Simulation summary

r2SCAN+rVV10 run on GaAl3As4 (P3m1) finished: heat of formation = -0.6 eV atom⁻¹
r2SCAN+U run on monoclinic VTaTiO6 (No. 7) finished: heat of formation = -3.0 eV atom⁻¹
r2SCAN+rVV10 run on orthorhombic Mn2LuPbTe8 (No. 38) finished: K_0 = 30 GPa
r2SCAN+DMFT at 600 K with a fixed double counting run on tetragonal Au4Ag4V (No. 139), double counting: fixed, bands: r2scan, kelvin: 600 finished: relative change in resistivity for a tenfold reduction in the assumed scattering rate = 37 %, DMFT-calculated S²/ρ in the PM phase at 600 K = 3.2 μW/(cm K²), paramagnetic DMFT electronic thermal conductivity at 600 K = 20.8 W/(m K)
r2SCAN with the coupling to phonons run on orthorhombic AgCu7 (No. 47) finished: γ (r2SCAN, with SOC correction if any) = 6.06 mJ/(mol K²)
DFT-r2SCAN run on HfTi2 (P6/mmm) finished: total magnetic moment per atom = 0.0 μ_B/atom
r2SCAN+U run on hexagonal TiLaAsO6 (No. 182) finished: volume per atom = 13 Å³/atom
r2SCAN+rVV10 run on rhombohedral AlOF (aluminum oxyfluoride) (No. 160) finished: shear modulus G = 29 GPa, Young's modulus (Y) = 77 GPa
DD-RSH-CAM with spin-orbit coupling run on orthorhombic TaMg2N3 (No. 36) finished: computed minimum direct energy gap less the fundamental gap with the dielectric-dependent range-separated hybrid DD-RSH-CAM = 0.17 eV
DFT-r2SCAN run on PON (P212121), (011) surface (remark: may be polar) finished: surface energy per unit area = 1.5 J/m^2
DFT-r2SCAN run on orthorhombic In2MgGeP4 (No. 31) finished: heat of formation = -0.4 eV atom⁻¹
DFT-r2SCAN run on triclinic InNiSr4 (No. 2) finished: heat of formation = -0.2 eV atom⁻¹
DFT-r2SCAN run on monoclinic Ta3Rh5BiSm4Na3O24 (No. 11) finished: static dielectric constant = 36
DFT-r2SCAN run on orthorhombic Tl2Te2O7 (No. 74) finished: shear modulus G = 61 GPa, Young's modulus (Y) = 154 GPa
DFT-r2SCAN run on trigonal BeTaZr2B5 (No. 156) finished: mass density = 7.73 g/cm^3, energy relative to competing phases = 47 meV per atom, cohesive energy E_c = 6.91 eV atom⁻¹, DOS at the Fermi level = 0.10 per eV per atom
DFT-r2SCAN run on Ta2Mo2C3 (C2/m) finished: mass density = 11.74 g/cm^3, energy relative to competing phases = 44 meV per atom, cohesive energy E_c = 7.55 eV atom⁻¹, DOS at the Fermi level = 0.40 per eV per atom